Q: What does PET-OMAD-S (machine-learned potential) give for Si substituting for Ga in Li2IrGa [F-43m] (1 in 8)?
A: The substitutional energy is -0.73 eV.